Simulation summary

ZrHf₃Mg₂Ca₂O₁₂ (space group P4₁) by DFT (r2SCAN) -> strain ε of the best symmetry-retaining coincidence lattice with Ge(001) 2.2 %, misfit strain for the best simple symmetry-preserving match to Ge(001) 2.2 %, epitaxial strain on Ge(001) (best simple match) 2.2 %